First-principles data

r2SCAN+D3(BJ)-ATM predicts that Mg₂Sb₂O₇ (space group C2/m) has a computed band gap of 3.03 eV.